DFT results

TaVO$_{5}$ [I4mm, tetragonal] | r²SCAN (remark: doubtful: it includes the strain energy of another functional's geometry) | formation energy: -2.56 eV atom⁻¹
Cd3InAlO6 [R3m] | GGA-PBE (remark: doubtful: it includes the strain energy of another functional's geometry) | formation energy: -1.37 eV atom⁻¹